Computed values

crystal & symmetry & case & functional & remark & result \\
\hline
titanium boride (TiB$_2$) & P6/mmm & solute Y atoms, rich limits set by the pure elements or spontaneous vacancies, ignoring other compounds & PBEsol on r2SCAN geometries & the same calculation in r2SCAN missed its lab check; may not be converged with the cell's size; this route is in doubt & equilibrium E$_a$ for Ti-vacancy-assisted diffusion from the ground-state site, Ti-rich 11.69 eV; B-rich equilibrium activation enthalpy of diffusion via V_Ti, with its most stable site as the zero of energy 8.30 eV \\
Ti2N & P42/mnm & dissolved Na, rich limits set by the pure elements or spontaneous vacancies, ignoring other compounds & RPBE on r2SCAN geometries & the same calculation in r2SCAN missed its lab check & equilibrium E$_a$ for Ti-vacancy-assisted diffusion from the ground-state site, Ti-rich 5.37 eV; N-rich equilibrium activation enthalpy of diffusion via V_Ti, with its most stable site as the zero of energy 3.60 eV \\